First-principles data

formula  symmetry  theory  result
CaAu2GeSe2Te2  No. 5  DFT-PBEsol  lowest optical phonon at the zone centre (negative if imaginary) 24.86 cm⁻¹
CaNiCN  P4/nmm  DFT-PBEsol  lowest optical phonon at the zone centre (negative if imaginary) 149.4 cm⁻¹; resistivity from phonons at 300 K (in the basal plane) 36.66 μΩ cm; resistivity from phonons at 300 K (along c) 58.62 μΩ cm; electron-phonon coupling constant λ 0.383; electrons' mean free path at 300 K 4.633 nm